Calculated properties

We ran DFT-r2SCAN on HgSr2S3 (space group C2/m) and found that its r2SCAN-calculated ε_inf is 4.26.
We ran DFT-r2SCAN on LiBr2 (space group I4/mmm) and found that its r2SCAN-calculated ε_inf is 3.25.
When AuScO2 (space group R-3m) is calculated with DFT-r2SCAN, the r2SCAN-calculated ε_inf is 6.62.
We ran DFT-r2SCAN on ZnGa2TiN4 (space group Pmn21) and found that its r2SCAN-calculated ε_inf is 6.26.
We ran DFT-r2SCAN on Na2TlTaSe4 (space group I-42m) and found that its r2SCAN-calculated ε_inf is 6.19.
We ran DFT-r2SCAN on Ga2MgSi2O8 (space group Cmce) and found that its r2SCAN-calculated ε_inf is 3.23.
When CsC2O2 (space group C2/m) is calculated with DFT-r2SCAN, the r2SCAN-calculated ε_inf is 2.65.
We ran DFT-r2SCAN on NaLiS (space group P4/nmm) and found that its r2SCAN-calculated ε_inf is 3.61.
When SrSi6N8 (space group Imm2) is calculated with DFT-r2SCAN, the r2SCAN-calculated ε_inf is 4.30.
We ran DFT-r2SCAN on Cs2AgSbCl6 double perovskite (space group Fm-3m) and found that its r2SCAN-calculated ε_inf is 4.10.
We ran DFT-r2SCAN on MgTeO4 (space group P2/c) and found that its r2SCAN-calculated ε_inf is 3.53.
We ran DFT-r2SCAN on W2PbBaO8 (space group P2) and found that its r2SCAN-calculated ε_inf is 4.18.
When Ta3Ir3ZnSb2 (space group Imm2) is calculated with DFT-r2SCAN, the r2SCAN-calculated ε_inf is 17.32.
When Ga2UO6 (space group P-31m) is calculated with DFT-r2SCAN, the r2SCAN-calculated ε_inf is 5.43.
We ran DFT-r2SCAN on PbZnF6 (space group R-3) and found that its r2SCAN-calculated ε_inf is 2.69.
We ran DFT-r2SCAN on W2LaNaO8 (space group I-4) and found that its r2SCAN-calculated ε_inf is 3.65.